With r²SCAN+SOC, we obtain for tetragonal Ti₄HfN₄ (#87) an E_f of -1.77 eV per atom.
With HSE06, we obtain for Ti substituting for Cr in Ca2CrTaO6 (C2/m) (1 in 4) (remark: not the ground state; doubtful: the run may have ended in a false, metastable or unconverged electronic or spin state) a calculated max. energy gap near EF of 2.531 eV, a calculated occupied-unoccupied gap of 1.118 eV and a total spin magnetic moment of the cell of 8 μB.
Calculations on orthorhombic Cu₁₂Al₃Ti (#42) with r2SCAN yield an E_f of -0.17 eV per atom.
With PBEsol, we obtain for a (110) film of Ga2NP (about 9 Å thick (on the ordered crystal's own axes), with Sb for the outermost P) a calculated smallest valence-to-conduction band gap at the same k-point of 1.448 eV.
With vdW-DF2, we obtain for 4H-germanium(101̄1) (10.9 Å slab, dangling bonds saturated with H) (remark: doubtful: it includes the strain energy of another functional's geometry) a surface energy referenced to the bulk and molecular H₂ of 0.541 J/m².
With N12, we obtain for tetragonal Zn₃Au₄Ti (#123) a N(E) within ~0.4 eV of EF of 0.531 states/eV per atom.
Calculations on P substituting for Si (site 5 of 7) in Si7C (Pm) (1.79% P) with GFN1-xTB (tight binding) yield a N(E) within ~0.4 eV of EF of 0.190 states/eV per atom.
Calculations on a neutral Cs vacancy in CsCuCdSe2 (C2/m) (30-atom cell) with optPBE-vdW yield a calculated max. energy gap near EF of 1.642 eV and a calculated occupied-unoccupied gap of 0.000 eV.
With r2SCAN, we obtain for the (001) surface of LaAl3O6 (C2/c) (5.4 Å film) a specific surface energy of 1.30 J/m².
Calculations on a Cu-for-Zn substitution (Cu(Zn)) in monoclinic ZnAg₄ (#12) (substitution level 1/7) with vdW-DF2 yield a N(E) within ~0.4 eV of EF of 0.264 states/eV per atom.
Calculations on the (010) surface of Fe2Zr3Si4 (C2/m) (7.8 Å film) with HISS yield a magnetic moment of 0.54 Bohr magnetons per atom.
Calculations on a neutral Cu vacancy in KH3Cu2Se2O10 (C2/m) (36-atom cell) with HSE06 (remark: doubtful) yield a calculated max. energy gap near EF of 2.058 eV.
Calculations on tetragonal AlPdBaSi₂ (#119) with HSE06 yield a N(E) within ~0.2 eV of EF of 0.238 states/eV per atom.
Calculations on tetragonal NbTaLi₂O₆ (#99) with GW (G0W0@r²SCAN) yield a calculated max. energy gap near EF of 3.760 eV and a calculated occupied-unoccupied gap of 3.760 eV.
Calculations on hexagonal PtV₃Zr₂(101̄0) (#194) (13.2 Å thick film) with WC (remark: doubtful: it includes the strain energy of another functional's geometry) yield a specific surface energy of 2.69 J/m².
With BEEF-vdW, we obtain for the (0001) surface of Ti3W4 (R-3m) (12.7 Å film) a N(E) within ~0.2 eV of EF of 0.992 states/eV per atom.